CaCdZnO3 (space group P3m1) | SevenNet-l3i5 (machine-learned potential) | lowest optical phonon at the zone centre (negative if imaginary): 33.93 cm⁻¹
ordered In0.5Ga0.5P0.5Sb0.5 (space group Pmm2, #25), -2.4% biaxial strain in the (001) plane, other dimensions held | DFT (PBE) | lowest optical phonon at the zone centre (negative if imaginary): 42.07 cm⁻¹
Sn3SSe2 (space group P-3m1, #164), on the lattice of Pb3SSe2 | DFT (LDA) | lowest optical phonon at the zone centre (negative if imaginary): -63.61 cm⁻¹
CdHgPCl (space group Pmm2), -1.2% biaxial strain in the (010) plane | PBE+D3(BJ) | lowest optical phonon at the zone centre (negative if imaginary): 50.25 cm⁻¹
Ta3Hf4VSi8 (space group Pmm2, #25) | PET-OMat-S (machine-learned potential) | lowest optical phonon at the zone centre (negative if imaginary): -58.84 cm⁻¹
TiMoN (space group I-4m2, #119) | PET-MAD-S 1.6 (machine-learned potential) | lowest optical phonon at the zone centre (negative if imaginary): 198.4 cm⁻¹
calcium zirconate (CaZrO3) (space group P4mm, #99), on the lattice of PbZrO3 | DFT (PBEsol) | lowest optical phonon at the zone centre (negative if imaginary): 49.10 cm⁻¹ | mean electronic relative permittivity: 4.354 | long-wavelength refractive index (mean over directions): 2.087 | birefringence (extraordinary less ordinary index): -0.034; vs lab value: unstrained CaZrO3 (orthorhombic perovskite, Pnma): refractive index = 2.06 (at 589 nm, greatest principal value)
Ge5Si9 (space group R3m, #160) | PET-MAD-S 1.6 (machine-learned potential) | lowest optical phonon at the zone centre (negative if imaginary): 45.40 cm⁻¹
YScGa2N4 (space group Cm, #8) | DFT (PBE) | lowest optical phonon at the zone centre (negative if imaginary): -217.6 cm⁻¹ | mean electronic relative permittivity: 9.720 | long-wavelength refractive index (mean over directions): 3.118
Nd2FeO4 (space group I4/mmm) | SevenNet-0 (machine-learned potential) | lowest optical phonon at the zone centre (negative if imaginary): 101.7 cm⁻¹
zinc-blende CdTe (space group F-43m), -3% uniaxial strain along [111] | Stillinger-Weber (force field) | lowest optical phonon at the zone centre (negative if imaginary): 170.9 cm⁻¹
2H-indium arsenide | DFT (LDA) | lowest optical phonon at the zone centre (negative if imaginary): 38.55 cm⁻¹